{"formula": "Cd5Hg3Se2Te6", "sg": "Pmm2", "case": "Sb substituting for Te (site 2 of 4), 1 in 12", "xc": "DFT-LDA", "remark": "doubtful: it includes the strain energy of another functional's geometry", "substitution energy [eV]": 1.24}
{"formula": "1T-TiS2", "sg": "P-3m1, #164", "case": "substitutional Sb impurity at the S site (Sb_S), 1 of 18 replaced", "xc": "r²SCAN", "remark": "doubtful: it includes the strain energy of another functional's geometry", "substitution energy [eV]": 2.44}
{"formula": "Hf2TiSiO8", "sg": "I-4m2, #119", "case": "substitutional Sb impurity at the Ti site (Sb_Ti), 1 of 4 replaced", "xc": "r²SCAN", "substitution energy [eV]": 7.94}
{"formula": "ordered CaSn0.75Ge0.25N2", "sg": "R-3m, #166", "case": "substitutional In impurity at the Sn site (In_Sn), 1 of 6 replaced", "xc": "GGA-PBEsol", "remark": "doubtful", "substitution energy [eV]": 1.46}
{"formula": "ordered Ta1.75Nb0.25N", "sg": "P3m1, #156", "case": "substitutional C impurity at the N site (C_N) (site 4 of 4), 1 of 16 replaced", "xc": "GGA-PBEsol", "substitution energy [eV]": 0.67}
{"formula": "La5Rh2Ge", "sg": "Fmmm", "case": "Ga substituting for Ge, 1 in 4", "xc": "r2SCAN+SOC", "remark": "doubtful: it includes the strain energy of another functional's geometry", "substitution energy [eV]": 0.77}
{"formula": "V3AsN", "sg": "Cmcm, #63", "case": "substitutional O impurity at the N site (O_N), 1 of 6 replaced", "xc": "r²SCAN", "substitution energy [eV]": -0.89}
{"formula": "Ti2NbSn", "sg": "Fm-3m, #225", "case": "substitutional As impurity at the Sn site (As_Sn), 1 of 8 replaced", "xc": "HSE", "substitution energy [eV]": -0.41}
{"formula": "CuGa2AsSe2", "sg": "I-4m2", "case": "Br substituting for Se, 1 in 10", "xc": "vdW-DF2", "remark": "doubtful: it includes the strain energy of another functional's geometry", "substitution energy [eV]": 0.07}
{"formula": "Au3Sn2Sb2", "sg": "C2/m", "case": "Ag substituting for Au (7-fold site), 1 in 12", "xc": "MS1", "remark": "doubtful: it includes the strain energy of another functional's geometry", "substitution energy [eV]": 0.57}
{"formula": "Ba3Au8Sn3", "sg": "P-1, #2", "case": "substitutional As impurity at the Sn site (As_Sn) (5-fold site), 1 of 6 replaced", "xc": "r²SCAN", "substitution energy [eV]": 0.09}
{"formula": "Nb3S4", "sg": "P63/m", "case": "Ru substituting for Nb, 1 in 12", "xc": "HSE", "substitution energy [eV]": 1.95}
{"formula": "Ga3Al2BAs6", "sg": "P1", "case": "Si substituting for Al (site 1 of 2), 1 in 4", "xc": "r²SCAN", "substitution energy [eV]": 1.89}
{"formula": "rutile GeO2", "case": "substitutional Te impurity at the Ge site (Te_Ge), 1 of 8 replaced", "xc": "GGA-PBEsol", "substitution energy [eV]": 4.11}
{"formula": "Nb2WSi3C6", "sg": "P3m1", "case": "Sn substituting for C (site 1 of 6), 1 in 24", "xc": "HSE", "substitution energy [eV]": 6.58}
{"formula": "SrPdAg4", "sg": "F-43m, #216", "case": "substitutional La impurity at the Sr site (La_Sr), 1 of 4 replaced", "xc": "GGA-PBEsol", "substitution energy [eV]": -0.73}
{"formula": "SrLaTi2O6", "sg": "Pmn21, #31", "case": "substitutional H impurity at the O site (H_O) (site 3 of 4), 1 of 24 replaced", "xc": "GGA-PBEsol", "substitution energy [eV]": 5.07}
{"formula": "B-Ta2O5", "case": "substitutional Cd impurity at the Ta site (Cd_Ta), 1 of 8 replaced", "xc": "r2SCAN+rVV10", "substitution energy [eV]": 12.56}
{"formula": "ordered VW0.5Mo0.5Si4", "sg": "P2/m, #10", "case": "substitutional Nb impurity at the vanadium site (Nb_V) (site 2 of 2), 1 of 4 replaced", "xc": "r2SCAN+SOC", "substitution energy [eV]": 0.07}
{"formula": "Ca2PtNi3", "sg": "R-3m, #166", "case": "substitutional Ti impurity at the Ca site (Ti_Ca), 1 of 8 replaced", "xc": "HSE", "remark": "doubtful: it includes the strain energy of another functional's geometry", "substitution energy [eV]": 0.77}
{"formula": "Hf3Ge2", "sg": "P4/mbm, #127", "case": "substitutional Mn impurity at the Hf site (Mn_Hf) (6-fold site), 1 of 18 replaced", "xc": "r²SCAN", "substitution energy [eV]": 1.73}
{"formula": "β-SeO2", "case": "substitutional Ir impurity at the Se site (Ir_Se) (site 2 of 2), 1 of 8 replaced", "xc": "r2SCAN+rVV10", "remark": "doubtful", "substitution energy [eV]": 2.47}
{"formula": "Hf4NiGe4", "sg": "C2/m, #12", "case": "substitutional vanadium impurity at the Hf site (14-fold site), 1 of 12 replaced", "xc": "PET-OMAD-S (machine-learned potential)", "substitution energy [eV]": 1.49}
{"formula": "B13C2", "sg": "R-3m, #166", "case": "substitutional N impurity at the B site (N_B) (next to 5 B and 1 C), 1 of 52 replaced", "xc": "SevenNet-0 (machine-learned potential)", "substitution energy [eV]": 1.67}
{"formula": "Ba2CuO4", "sg": "I4/mmm", "case": "Ag substituting for Cu, 1 in 5", "xc": "r2SCAN+rVV10", "remark": "doubtful: it includes the strain energy of another functional's geometry", "substitution energy [eV]": 1.14}
{"formula": "spinel GeCu2O4", "case": "substitutional Nb impurity at the Cu site (Nb_Cu), 1 of 8 replaced", "xc": "vdW-DF2", "remark": "doubtful: it includes the strain energy of another functional's geometry", "substitution energy [eV]": -6.35}
{"formula": "Sr3Pd4Bi2Sb2", "sg": "P-3m1, #164", "case": "substitutional In impurity at the Bi site (In_Bi), 1 of 8 replaced", "xc": "AM05", "remark": "doubtful: it includes the strain energy of another functional's geometry", "substitution energy [eV]": -0.23}
{"formula": "B2 VRu", "sg": "Pm-3m", "case": "As substituting for V, 1 in 16", "xc": "GGA-PBEsol", "substitution energy [eV]": -0.45}
{"formula": "Ba2As", "sg": "Pnma, #62", "case": "substitutional Sn impurity at the As site (Sn_As), 1 of 8 replaced", "xc": "r2SCAN+SOC", "remark": "doubtful: it includes the strain energy of another functional's geometry", "substitution energy [eV]": 0.93}
{"formula": "Cr", "sg": "Pm-3n, #223", "case": "substitutional Ta (Ta_Cr) (14-fold site), 1 of 32 replaced", "xc": "r²SCAN", "substitution energy [eV]": 0.59}
{"formula": "L12 Pt3In", "sg": "Pm-3m", "case": "Ca substituting for In, 1 in 8", "xc": "MACE-MPA-0 (machine-learned potential)", "substitution energy [eV]": -0.70}
{"formula": "gamma′-TaCo3", "case": "substitutional vanadium impurity at the Ta site, 1 of 8 replaced", "xc": "r²SCAN", "substitution energy [eV]": 0.41}